First-principles data

PBEsol run on lithium bismuthate (LiBiO3) (R-3c), (11-20) slab, film thickness 5.5 Å finished: ionization energy = 7.19 eV
r²SCAN run on wolframite-type scandium tantalate finished: a = 4.807 Å, cell length b = 5.690 Å, length of lattice vector c = 5.111 Å
LDA run on ordered SnS0.5Se0.5 (Pmn21), (1 0 0) slab, film thickness 6.2 Å finished: conduction band minimum below the vacuum level = 4.49 eV
MACE-MPA-0 (machine-learned potential) run on B8As3PSb4 (I-4m2) finished: volume = 15.7 Å3/atom
PBEsol run on ordered Ge0.5Si0.5O2 (Cmmm), (0 1 0) slab, film thickness 12.3 Å finished: conduction band minimum below the vacuum level = 5.49 eV
PBE run on cesium lithium chromate (CsLiCrO4) (F-43m), (1 1 0) slab, film thickness 14.5 Å (remark: doubtful) finished: calculated band gap = 2.19 eV
PBE+D4 run on 4H-silicon carbide (P63mc), (10-10) slab, H-terminated 10.7 Å slab finished: ionization energy = 5.00 eV
BLYP run on PtNi2Fe (P4/mmm) finished: total magnetic moment per atom = 1.18 μB/atom
PBEsol run on RuGe2 (Fm-3m), (111) surface, 10.2 Å film finished: average distance from each atom to its closest neighbor = 2.504 Å, film thickness t from the outermost nuclear positions = 8.035 Å, separation of the closest pair of atoms = 2.499 Å
PBEsol run on PbSiGe2 (Pmn21), (1 0 0) slab, film thickness 8.4 Å finished: conduction band minimum below the vacuum level = 4.52 eV
PBE run on GaAl5N6 (P31m), (10-10) surface, 9.4 Å film finished: average distance from each atom to its closest neighbor = 1.857 Å, film thickness t from the outermost nuclear positions = 7.980 Å, separation of the closest pair of atoms = 1.792 Å
r²SCAN run on ordered In0.5Al0.5P0.5Sb0.5 (R3m), (11-20) slab, film thickness 6.3 Å (remark: doubtful: it includes the strain energy of another functional's geometry) finished: surface formation energy = 0.50 J/m^2